First-principles data

Q: What does PBEsol give for the (1 1 0) surface of B1 americium monophosphide (11.9 Å thick film)?
A: The spin polarisation near the Fermi level is 98.06 % and the largest spin moment on one atom is 5.956 μB.

Q: What does SOGGA11 give for SrNiSnSi [Pm] (remark: doubtful: it includes the strain energy of another functional's geometry)?
A: The energy of mixing from SrNiSi2 and SrNiSn2 in the Cmcm structure is 48.45 meV/atom.

Task: estimate the r²SCAN+rVV10 result for niobium incorporated on the silicon sublattice in beta-trisilicon tetranitride (4.17% Nb doping).
Answer: net spin moment of the cell 1 μB

Task: estimate the r²SCAN+rVV10 result for nickel incorporated on the rhodium sublattice in C15 LuRh2 (on 1 of 16 sublattice sites).
Answer: density of states within about 0.4 eV of the Fermi level 0.682 states/eV per atom

Task: estimate the r2SCAN result for the neutral yttrium self-interstitial in tetragonal Y4AuAg3 [P4/mmm] (32 atoms per supercell).
Answer: density of states within about 0.4 eV of the Fermi level 0.670 states/eV per atom

Q: What does HSE06 give for a neutral indium antisite on the scandium site (site 1 of 2) in hexagonal Sc4InGeC2 [P-6m2] (32-atom cell, μ_i = μ_i(pure element)) (remark: doubtful: it includes the strain energy of another functional's geometry)?
A: The formation energy is 2.7 eV.

Q: What does PBEsol give for Pb substituting for In (next to 4 P) in In4P3As [I212121] (6.25% Pb)?
A: The computed gap between filled and empty levels is 0.000 eV.

Q: What does PBEsol give for orthorhombic FeCoPt [Imm2]?
A: The net magnetic moment is 1.6 μB per atom.

Task: estimate the PET-MAD-S 1.6 (machine-learned potential) result for monoclinic TaNb3As2P2 [Cm].
Answer: shear modulus (Hill average) 96.63 GPa, Young's modulus (Hill average) 242.4 GPa, highest zone-centre vibration of the computed cell 370.4 cm⁻¹, energy of mixing from Nb2AsP and Ta2AsP in the Cm structure -2.028 meV/atom, Poisson's ratio (Hill average) 0.254 and longitudinal speed of sound in a polycrystal 5.930 km/s

Task: estimate the PBEsol+D3(BJ) result for the (10-11) surface of trigonal Rb2Sb2Al2O7 [P-3m1] (12.7 Å thick film).
Answer: ionization potential 4.5 eV

Task: estimate the PBEsol result for monoclinic SnSi2Ge6C [Cm].
Answer: formation energy 0.2 eV per atom

Task: estimate the r²SCAN+D3(BJ) result for BaSrSI2 [P1].
Answer: formation energy -2.3 eV per atom

Task: estimate the r2SCAN result for niobium incorporated on the bismuth sublattice in rhombohedral perovskite BiAlO3 (on 1 of 8 sublattice sites) (remark: doubtful: the run may have ended in a false, metastable or unconverged electronic or spin state).
Answer: computed gap between filled and empty levels 0.000 eV

Task: estimate the r2SCAN result for cubic VCr3Pt12 [Im-3m].
Answer: density of states within about 0.4 eV of the Fermi level 0.981 states/eV per atom, spin polarisation near the Fermi level 47.63 %, shear modulus (Hill average) 105.6 GPa, Young's modulus (Hill average) 276.6 GPa, highest zone-centre vibration of the computed cell 217.3 cm⁻¹ and largest spin moment on one atom 3.280 μB

Task: estimate the LDA result for the (1 0 0) surface of orthorhombic V5Cr [Cmmm] (10.4 Å thick film) (remark: doubtful: it includes the strain energy of another functional's geometry).
Answer: surface energy 3.0 J/m²

Task: estimate the r²SCAN+rVV10 result for the (1 0 0) surface of tetragonal MnPt7Si2 [I4/mmm] (5.9 Å thick film) (remark: not the ground state).
Answer: density of states within about 0.2 eV of the Fermi level 0.542 states/eV per atom, spin polarisation near the Fermi level 1.54 % and largest spin moment on one atom 4.383 μB

Q: What does PBEsol give for cadmium incorporated on the silver sublattice in tetragonal Ca2Pd3AgAs4 [P-4m2] (on 1 of 4 sublattice sites)?
A: The density of states within about 0.4 eV of the Fermi level is 0.342 states/eV per atom.

Q: What does HSE12s give for a thin (010)-oriented layer of Sc2ZrNiAu2Al3 (thickness ≈ 12 Å, indexed as {10-10} in the underlying hexagonal cell, Ag substituted for the outermost Au)?
A: The density of states within about 0.2 eV of the Fermi level is 0.582 states/eV per atom.

Task: estimate the optB88-vdW result for the (11-20) surface of CaHgBr2 [R-3m] (10.4 Å film).
Answer: ionization potential 5.8 eV

Q: What does PBEsol give for the (10-11) surface of Rh3Al4 [R-3m] (10.7 Å film)?
A: The surface energy is 2.0 J/m².

Q: What does PBEsol give for CuGe4 [P3121]?
A: The density of states within about 0.4 eV of the Fermi level is 0.409 states/eV per atom.

Task: estimate the HISS result for the (100) surface of PdNiAu6 [I4/mmm] (4.0 Å film) (remark: doubtful: it includes the strain energy of another functional's geometry).
Answer: surface energy 0.9 J/m²

Task: estimate the r2SCAN result for a neutral O vacancy in SrGa2O4 [I-42d] (28-atom cell).
Answer: mean outward shift of the defect site's first shell of neighbours -0.181 Å and largest shift of a host atom 0.281 Å

Q: What does PBEsol give for indium incorporated on the zinc sublattice in a sheet of SnZnS2 (on 1 of 8 sublattice sites) (remark: doubtful)?
A: The electron affinity is 4.8 eV.